Simulation summary

* Si-H bond oxidation by H2O2 together with NH3 in water, with the Si(SiH3)2(OH)-H cluster representing silicon, 3 further explicit waters, etchant at 1 mol/L, its parts already together, an alternative to the lowest path found, one-step oxidation: ωB97M-V/SMD//B3LYP-D4 (remark: this method missed its lab check; probably too high, as this functional overestimates saddles with a long O-O bond) ΔG‡(25 °C, largest rise from reactants or any earlier minimum) 101.0 kJ/mol
* SiH(CH3)2-OSiH3 cluster (model of a silylated oxide or low-k film) undergoing Si-O bond scission by water in aqueous solution, 3 further explicit waters, in pure water, direct path with no adduct: LC-ωPBE-D3(BJ)/SMD//B3LYP-D4 (remark: this method missed its lab check) ΔG‡(25 °C, largest rise from reactants or any earlier minimum) 118.5 kJ/mol, log10(k_Eyring/s⁻¹) per bond at 25 °C in pure water -8.0
* HF-promoted aqueous-phase hydrolysis of the Si-O linkage in the Si(OH)2F-OSi(OH)3 cluster representing SiO2, 3 further explicit waters, etchant at 1 mol/L, associative path: PBE0-D3(BJ)/SMD//B3LYP-D4 (remark: this method missed its lab check) ΔG‡(25 °C, largest rise from reactants or any earlier minimum) 58.5 kJ/mol, log10(k_Eyring/s⁻¹) per bond at 25 °C with 1 mol/L etchant 2.5
* the aqueous cleavage of the Si-O bond of Si(OH)3-OC(O)CH3 (a cluster model of deposited SiO2) by HF2⁻, 3 further explicit waters, etchant at 1 mol/L, associative path: PBE0-D3(BJ)/SMD//B3LYP-D4 (remark: this method missed its lab check) ΔG‡(25 °C, largest rise from reactants or any earlier minimum) 31.8 kJ/mol, log10(k_Eyring/s⁻¹) per bond at 25 °C with 1 mol/L etchant 7.2
* Si–O scission in Si(OH)2F-OH by H2PO4⁻(aq), 3 further explicit waters, etchant at 1 mol/L, an alternative to the lowest path found, associative path: ωB97M-V/SMD//B3LYP-D4 (remark: this method missed its lab check) ΔG‡(25 °C, largest rise from reactants or any earlier minimum) 34.2 kJ/mol
* hydrolytic cleavage of the Si-O linkage of Si(CH2OH)(OH)2-OSiH3 by H3O⁺(aq) (cluster model, low-k film or silane monolayer), 3 further explicit waters, etchant at 1 mol/L, associative path: LC-ωPBE-D3(BJ)/SMD//B3LYP-D4 (remark: this method missed its lab check; probably too high, as the hydronium must stay beside the bond) ΔG‡(25 °C, largest rise from reactants or any earlier minimum) 81.5 kJ/mol, log10(k_Eyring/s⁻¹) per bond at 25 °C with 1 mol/L etchant -1.5
* aqueous Si(OH)2F-OSiH3 + HF reaction (Si–O cleavage, SiO2 cluster model), 1 further explicit water, etchant at 1 mol/L, an alternative to the lowest path found, associative path: ωB97M-V/C-PCM//B3LYP-D4 (remark: this method missed its lab check; a structure keeps a stray imaginary mode) ΔG‡(25 °C, largest rise from reactants or any earlier minimum) 75.1 kJ/mol
* H3PO4-mediated aqueous Si–O bond hydrolysis in the Si(NH2)(OH)2-OSiH3 cluster model of SiO_xN_y, 3 further explicit waters, etchant at 1 mol/L, an alternative to the lowest path found, associative path: r2SCAN-D4/SMD//B3LYP-D4 (remark: this method missed its lab check) ΔG‡(25 °C, largest rise from reactants or any earlier minimum) 57.4 kJ/mol
* Br2-induced oxidation in water of the Al–As linkage in an Al(OH)2(H2O)–AsH2 cluster representing AlAs, 3 further explicit waters, etchant at 1 mol/L, an alternative to the lowest path found, multistep oxidation: PBE0-D3(BJ)/SMD//B3LYP-D4 (remark: this method missed its lab check; rough, as a constrained structure stands in for a saddle; the metal has fewer neighbors than in many solids, so may react far more easily than its film; the metal may hold too few waters; ωB97M-V's barriers on metals are below measured ones) ΔG‡(25 °C, largest rise from reactants or any earlier minimum) 4.8 kJ/mol
* the aqueous cleavage of the Si-O bond of Si(GeH3)3-OH (a cluster model of SiGe) by acid hydrolysis with H3O⁺, 3 further explicit waters, etchant at 1 mol/L, associative path: ωB97M-V/C-PCM//B3LYP-D4 (remark: this method missed its lab check; probably too high, as the hydronium must stay beside the bond) ΔG‡(25 °C, largest rise from reactants or any earlier minimum) 73.1 kJ/mol, log10(k_Eyring/s⁻¹) per bond at 25 °C with 1 mol/L etchant 0.0
* aqueous cleavage of the Si-O bond of Si(CH=CH2)(CH3)2-OSiH3 (a cluster model of a silylated oxide or low-k film) by water (helped by H3PO4), 3 further explicit waters, etchant at 1 mol/L, an alternative to the lowest path found, direct path with no adduct: PBE0-D3(BJ)/SMD//B3LYP-D4 (remark: this method missed its lab check) ΔG‡(25 °C, largest rise from reactants or any earlier minimum) 105.5 kJ/mol
* the aqueous cleavage of the Si-N bond of SiF3-NHSi(NH2)3 (a cluster model of silicon nitride) by H3PO4, 3 further explicit waters, etchant at 1 mol/L, a second alternative to the lowest path found, associative path: LC-ωPBE-D3(BJ)/SMD//B3LYP-D4 (remark: this method missed its lab check; ωB97M-V's Si-N barriers are far below those from measured etch rates) ΔG‡(25 °C, largest rise from reactants or any earlier minimum) 39.4 kJ/mol
* aqueous GaF2(H2O)-OGa(OH)2(H2O) + H3PO4 reaction (Ga–O cleavage, Ga2O3 cluster model), 3 further explicit waters, etchant at 1 mol/L, an alternative to the lowest path found, a path on which the metal first binds the new group: LC-ωPBE-D3(BJ)/SMD//B3LYP-D4 (remark: this method missed its lab check; the metal has fewer neighbors than in many solids, so may react far more easily than its film; the metal may hold too few waters; ωB97M-V's barriers on metals are below measured ones; forms with a further bridge, which can be much lower, were left out) ΔG‡(25 °C, largest rise from reactants or any earlier minimum) 39.3 kJ/mol
* the aqueous oxidation of the Si-Si bond of SiH(SiH3)2-SiH3 (a cluster model of silicon) by H2O2, 2 further explicit waters, etchant at 1 mol/L, multistep oxidation: PBE0-D3(BJ)/SMD//B3LYP-D4 (remark: this method missed its lab check) ΔG‡(25 °C, largest rise from reactants or any earlier minimum) 126.3 kJ/mol, log10(k_Eyring/s⁻¹) per bond at 25 °C with 1 mol/L etchant -9.3
* the aqueous cleavage of the Si-C bond of Si(OH)F2-CH3 (a cluster model of a low-k organosilicate) by water (helped by NH3), 3 further explicit waters, etchant at 1 mol/L, associative path: ωB97M-V/SMD//B3LYP-D4 (remark: this method missed its lab check) ΔG‡(25 °C, largest rise from reactants or any earlier minimum) 147.9 kJ/mol, log10(k_Eyring/s⁻¹) per bond at 25 °C with 1 mol/L etchant -13.1, Eyring log(k2/M⁻¹ s⁻¹) per bond at 25 °C and infinite dilution -13.1
* borosilicate glass B-O scission by HF (aqueous, cluster model B(OH)2-OSi(OH)3), 2 further explicit waters, etchant at 1 mol/L, an alternative to the lowest path found, associative path: r2SCAN-D4/SMD//B3LYP-D4 (remark: this method missed its lab check) ΔG‡(25 °C, largest rise from reactants or any earlier minimum) 47.3 kJ/mol